Computed values

IrFeSrP₂ in I4̄m2; hybrid DFT (HSE06); near-Fermi-level density of states (DOS, window half-width ≈ 0.2 eV): 0.256 states/eV per atom; polycrystalline shear modulus in the Voigt-Reuss-Hill approximation: 60.21 GPa; E_VRH: 151.4 GPa; elastic stiffness coefficient c11: 259.3 GPa; elastic stiffness coefficient c12: 73.09 GPa; elastic stiffness coefficient c13: 56.69 GPa
CoZr₂Si₂ in Immm; DFT-LDA; near-Fermi-level density of states (DOS, window half-width ≈ 0.2 eV): 0.620 states/eV per atom
SnAuCu in R3̄m; WC; near-Fermi-level density of states (DOS, window half-width ≈ 0.2 eV): 0.355 states/eV per atom
Ru in Pm-3n; WC; near-Fermi-level density of states (DOS, window half-width ≈ 0.2 eV): 1.361 states/eV per atom
GaZn₂Ag in R3m, sheared by +3.38% between the [11̄00] and [112̄0] axes; DFT-LDA; near-Fermi-level density of states (DOS, window half-width ≈ 0.2 eV): 0.267 states/eV per atom; average electron speed at the Fermi level: 10.04 10⁵ m/s; strain energy per atom: 1.141 meV/atom; shear stress σs: 0.673 GPa
L12 Rh₃Ta, sheared by +6.75% between the [110] and [001] axes; hybrid DFT (HSE06); near-Fermi-level density of states (DOS, window half-width ≈ 0.2 eV): 0.349 states/eV per atom; average electron speed at the Fermi level: 6.882 10⁵ m/s; strain energy per atom: 42.96 meV/atom; shear stress σs: 14.21 GPa
SnZn₂Ru₄Ge in P4/mmm, lattice fixed to that of Ru₄Zn₂GaGe; hybrid DFT (HSE06); near-Fermi-level density of states (DOS, window half-width ≈ 0.2 eV): 0.657 states/eV per atom
Ga₄Ti₂Lu in I4/mmm, uniaxial strain ε = +3.6% along [001]; vdW-DF-cx; near-Fermi-level density of states (DOS, window half-width ≈ 0.2 eV): 0.873 states/eV per atom
Zn₂Cu₃Ta in P4/mmm; DFT-LDA; near-Fermi-level density of states (DOS, window half-width ≈ 0.2 eV): 0.410 states/eV per atom
CuSr₂I₆ in C2/m; DFT (r2SCAN); near-Fermi-level density of states (DOS, window half-width ≈ 0.2 eV): 0.351 states/eV per atom; spin polarization P close to the Fermi level: -56.57 %; maximum atom-resolved spin moment: 0.361 μ_B
AuBa in R3̄m; hybrid DFT (HSE06) (remark: doubtful); near-Fermi-level density of states (DOS, window half-width ≈ 0.2 eV): 0.465 states/eV per atom; average electron speed at the Fermi level: 4.808 10⁵ m/s
Zn₃Au₂Pt in P4/mmm; SG4; near-Fermi-level density of states (DOS, window half-width ≈ 0.2 eV): 0.289 states/eV per atom
InZr₂N in R3̄m; DFT (PBEsol); near-Fermi-level density of states (DOS, window half-width ≈ 0.2 eV): 0.441 states/eV per atom; average electron speed at the Fermi level: 3.675 10⁵ m/s
GaCaN in P4/nmm; vdW-DF3-opt2; near-Fermi-level density of states (DOS, window half-width ≈ 0.2 eV): 0.146 states/eV per atom
WNi2 in Immm, -2% biaxial strain in the (001) plane; DFT (r2SCAN); near-Fermi-level density of states (DOS, window half-width ≈ 0.2 eV): 0.553 states/eV per atom; average electron speed at the Fermi level: 4.364 10⁵ m/s; strain energy per atom: 15.84 meV/atom; half-trace of the in-plane stress tensor (compression negative): -10.67 GPa
Pb₃GeSn₂ in P3m1; HSE03; near-Fermi-level density of states (DOS, window half-width ≈ 0.2 eV): 0.158 states/eV per atom
In3AlN3Sb in Pmm2; hybrid DFT (HSE06); near-Fermi-level density of states (DOS, window half-width ≈ 0.2 eV): 0.102 states/eV per atom; polycrystalline shear modulus in the Voigt-Reuss-Hill approximation: 43.21 GPa; E_VRH: 114.2 GPa; isotropic Poisson ratio (VRH): 0.322; polycrystalline longitudinal sound velocity: 5.136 km s⁻¹; transverse elastic wave velocity in the polycrystal: 2.633 km s⁻¹
Zr₃HfCN₃ in P3m1; optB88-vdW; near-Fermi-level density of states (DOS, window half-width ≈ 0.2 eV): 0.274 states/eV per atom
ZnAgAu₂Sc₂Mg₂ in P4̄m2; mBEEF; near-Fermi-level density of states (DOS, window half-width ≈ 0.2 eV): 0.521 states/eV per atom
Ru2PtAl3 in Cmmm, at 3 GPa; MS-B86bl; near-Fermi-level density of states (DOS, window half-width ≈ 0.2 eV): 0.238 states/eV per atom
PbSn₂Si in P6̄m2, uniaxial strain ε = -2% along [0001]; hybrid DFT (HSE06) (remark: doubtful); near-Fermi-level density of states (DOS, window half-width ≈ 0.2 eV): 0.119 states/eV per atom
Ni2CuIn4 in I4/mmm; DFT (PBEsol) (remark: doubtful); near-Fermi-level density of states (DOS, window half-width ≈ 0.2 eV): 0.380 states/eV per atom
TiCr2 in Fd-3m, -0.5% uniaxial strain along [111]; DFT (r2SCAN); near-Fermi-level density of states (DOS, window half-width ≈ 0.2 eV): 0.481 states/eV per atom; strain energy per atom: 0.242 meV/atom; stress along the uniaxial loading direction (positive for tension): -1.141 GPa
ScGeS in P4/nmm; LDA (VWN); near-Fermi-level density of states (DOS, window half-width ≈ 0.2 eV): 0.331 states/eV per atom
Zr₃HfP₄ in Pm3̄m; r2SCAN+rVV10+SOC; near-Fermi-level density of states (DOS, window half-width ≈ 0.2 eV): 0.395 states/eV per atom
PtTi₂SSe₅ in P3m1, P = 4 GPa; r2SCAN+rVV10; near-Fermi-level density of states (DOS, window half-width ≈ 0.2 eV): 0.230 states/eV per atom
PbGaTi₄ in P6̄m2; LAK; near-Fermi-level density of states (DOS, window half-width ≈ 0.2 eV): 0.846 states/eV per atom
Zn₂Cu₄La in I4/mmm; hybrid DFT (HSE06); near-Fermi-level density of states (DOS, window half-width ≈ 0.2 eV): 0.371 states/eV per atom
Cr₇V in I4/mmm; r2SCAN+rVV10; near-Fermi-level density of states (DOS, window half-width ≈ 0.2 eV): 0.533 states/eV per atom
Cu₄ZnZr in F4̄3m; DFT (PBEsol); near-Fermi-level density of states (DOS, window half-width ≈ 0.2 eV): 0.273 states/eV per atom; polycrystalline shear modulus in the Voigt-Reuss-Hill approximation: 66.22 GPa; E_VRH: 173.4 GPa; elastic stiffness coefficient c11: 215.7 GPa; elastic stiffness coefficient c12: 119.9 GPa; elastic stiffness coefficient c44: 82.26 GPa
SrCaAu2Ga2 in P-3m1, +0.75% uniaxial strain along [1-100]; HISS; near-Fermi-level density of states (DOS, window half-width ≈ 0.2 eV): 0.416 states/eV per atom; strain energy per atom: 0.266 meV/atom; stress along the uniaxial loading direction (positive for tension): 0.665 GPa
Ca5Pd in P-62m; HSE03; near-Fermi-level density of states (DOS, window half-width ≈ 0.2 eV): 0.653 states/eV per atom